First-principles data

1. N_O defect in melt-quenched amorphous InGaZnO₄ (quench rate: 3 K/ps), at an O site originally bonded to Ga at 1.82 Å, Zn at 1.91 Å, In at 2.07 Å: DFT-r2SCAN (remark: a learned potential made the glass; not checked against measurements, and a related check on crystals missed; one site in one model; in a larger cell the conduction band may take its electrons) O vacancy filling energy relative to ½N₂ (q = 0 empty, q = -1 filled, E_F at the CBM, negative if exothermic) 0.39 eV, O vacancy filling energy relative to ½N₂ (q = +2 empty, q = -1 filled, E_F at the CBM, negative if exothermic) -0.76 eV
2. F on O's site in amorphous In-Ga-Zn oxide (In:Ga:Zn = 5:1:6), mean over sites: HISS (remark: a learned potential made the glass; not checked against measurements) O vacancy filling energy relative to ½F₂ (q = 0 empty, q = +1 filled, E_F at the CBM, negative if exothermic) -4.38 eV
3. N on O's site in amorphous In2O3, at an O site originally bonded to In at 2.09 Å, In at 2.14 Å, In at 2.21 Å, In at 2.27 Å: DFT-HSE06 (remark: a learned potential made the glass; not checked against measurements, and a related check on crystals missed; one site in one model) O vacancy filling energy relative to ½N₂ (q = 0 empty, q = -1 filled, E_F at the CBM, negative if exothermic) 1.25 eV, O vacancy filling energy relative to ½N₂ (q = +2 empty, q = -1 filled, E_F at the CBM, negative if exothermic) 1.85 eV
4. single F-for-O substitution in an amorphous oxide with cation composition In:Ga:Zn = 1:4:1, at an O site originally bonded to Ga at 1.81 Å, Ga at 1.91 Å, In at 2.12 Å: DFT-r2SCAN (remark: a learned potential made the glass; not checked against measurements; one site in one model) O vacancy filling energy relative to ½F₂ (q = 0 empty, q = +1 filled, E_F at the CBM, negative if exothermic) -5.21 eV, O vacancy filling energy relative to ½F₂ (q = +2 empty, q = +1 filled, E_F at the CBM, negative if exothermic) -4.13 eV
5. Cl_O defect in a-In-Ga-O (In/Ga = 3/1), at an O site originally bonded to Ga at 1.81 Å, Ga at 1.99 Å, In at 2.10 Å: HISS (remark: a learned potential made the glass; not checked against measurements; one site in one model) O vacancy filling energy relative to ½Cl₂ (q = 0 empty, q = +1 filled, E_F at the CBM, negative if exothermic) -1.08 eV, O vacancy filling energy relative to ½Cl₂ (q = +2 empty, q = +1 filled, E_F at the CBM, negative if exothermic) -1.29 eV
6. single F-for-O substitution in an amorphous oxide with cation composition In:Ga:Zn = 1:1:2, at an O site originally bonded to Zn at 1.97 Å, Zn at 2.07 Å, In at 2.13 Å, In at 2.29 Å: HSE06 (relaxed in HSE06) (remark: a learned potential made the glass; not checked against measurements; one site in one model) O vacancy filling energy relative to ½F₂ (q = 0 empty, q = +1 filled, E_F at the CBM, negative if exothermic) -4.30 eV, O vacancy filling energy relative to ½F₂ (q = +2 empty, q = +1 filled, E_F at the CBM, negative if exothermic) -5.25 eV
7. single Cl-for-O substitution in an amorphous oxide with cation composition In:Ga:Zn = 10:1:1, at an O site originally bonded to Ga at 1.86 Å, In at 2.18 Å, In at 2.24 Å, In at 2.28 Å: DFT-r2SCAN (remark: a learned potential made the glass; not checked against measurements; one site in one model; includes a lasting rearrangement of the glass) O vacancy filling energy relative to ½Cl₂ (q = 0 empty, q = +1 filled, E_F at the CBM, negative if exothermic) -2.40 eV, O vacancy filling energy relative to ½Cl₂ (q = +2 empty, q = +1 filled, E_F at the CBM, negative if exothermic) -1.75 eV
8. single F-for-O substitution in an amorphous oxide with cation composition In:Ga:Zn = 3:2:1, at an O site originally bonded to Ga at 1.97 Å, In at 2.12 Å, In at 2.19 Å, In at 2.22 Å: HSE06 (relaxed in HSE06) (remark: a learned potential made the glass; not checked against measurements; one site in one model) O vacancy filling energy relative to ½F₂ (q = 0 empty, q = +1 filled, E_F at the CBM, negative if exothermic) -4.72 eV, O vacancy filling energy relative to ½F₂ (q = +2 empty, q = +1 filled, E_F at the CBM, negative if exothermic) -4.67 eV
9. F on O's site in amorphous In-Ga oxide (In:Ga = 1:1), at an O site originally bonded to Ga at 1.89 Å, Ga at 1.92 Å, In at 2.16 Å, Ga at 2.20 Å: DFT-r2SCAN (remark: a learned potential made the glass; not checked against measurements; one site in one model) O vacancy filling energy relative to ½F₂ (q = 0 empty, q = +1 filled, E_F at the CBM, negative if exothermic) -4.68 eV, O vacancy filling energy relative to ½F₂ (q = +2 empty, q = +1 filled, E_F at the CBM, negative if exothermic) -4.13 eV
10. single N-for-O substitution in an amorphous oxide with cation composition In:Ga:Zn = 1:3:2, at an O site originally bonded to Ga at 1.84 Å, Ga at 1.85 Å, Zn at 1.99 Å: DD-PBE0 (remark: a learned potential made the glass; not checked against measurements, and a related check on crystals missed; one site in one model) O vacancy filling energy relative to ½N₂ (q = 0 empty, q = -1 filled, E_F at the CBM, negative if exothermic) -0.57 eV, O vacancy filling energy relative to ½N₂ (q = +2 empty, q = -1 filled, E_F at the CBM, negative if exothermic) -2.52 eV
11. single Cl-for-O substitution in an amorphous oxide with cation composition In:Ga:Zn = 3:1:1, at an O site originally bonded to Ga at 1.85 Å, Ga at 1.95 Å, In at 2.16 Å: DFT-r2SCAN (remark: a learned potential made the glass; not checked against measurements; one site in one model) O vacancy filling energy relative to ½Cl₂ (q = 0 empty, q = +1 filled, E_F at the CBM, negative if exothermic) -3.27 eV, O vacancy filling energy relative to ½Cl₂ (q = +2 empty, q = +1 filled, E_F at the CBM, negative if exothermic) -0.64 eV
12. Cl on O's site in amorphous Ga-Zn oxide (Ga:Zn = 1:1), at an O site originally bonded to Ga at 1.84 Å, Ga at 1.86 Å, Zn at 1.94 Å: DFT-HSE06 (remark: a learned potential made the glass; not checked against measurements; one site in one model) O vacancy filling energy relative to ½Cl₂ (q = 0 empty, q = +1 filled, E_F at the CBM, negative if exothermic) -0.85 eV, O vacancy filling energy relative to ½Cl₂ (q = +2 empty, q = +1 filled, E_F at the CBM, negative if exothermic) -2.01 eV